DFT results

When the (1 1 0) surface plane of RhAuGa₃ in No. 12 (4.4 Å film) is calculated with DFT-r2SCAN (remark: doubtful: the cells may differ in a second way, such as a distortion that only some of them made, so their differences needn't come from the stated change), the surface formation energy is 0.89 J/m².
We ran MS0 on the (1 1 0) surface plane of orthorhombic ruthenium diboride (4.9 Å film) (remark: doubtful: it includes the strain energy of another functional's geometry) and found that its surface formation energy is 2.29 J/m².
We ran DFT-PBEsol on the (112̄0) surface plane of NaAg₂TlSe₂ in No. 164 (4.5 Å film) and found that its surface formation energy is 0.37 J/m².
We ran r2SCAN+SOC on the (0 0 1) surface plane of β-Mn-type Mo₃Al₂C (5.1 Å film) (remark: doubtful: it includes the strain energy of another functional's geometry) and found that its surface formation energy is 2.62 J/m².
We ran GAM on the (1 1 0) surface plane of TiNbRu₂ in No. 123 (4.3 Å film) (remark: doubtful: it includes the strain energy of another functional's geometry) and found that its surface formation energy is 2.57 J/m².
We ran DFT-PBEsol on the (1 1 0) surface plane of VMn₅Ga₄ in No. 123 (4.0 Å film) (remark: doubtful) and found that its surface formation energy is 1.78 J/m².
We ran DFT-HSE06 on the (1 0 0) surface plane of RhNiCu₂ in No. 119 (3.6 Å film) (remark: doubtful: it includes the strain energy of another functional's geometry) and found that its surface formation energy is 1.62 J/m².
When the (1 1 0) surface plane of Ti₂ZnO in No. 63 (8.7 Å film) is calculated with DFT-PBEsol, the surface formation energy is 1.96 J/m².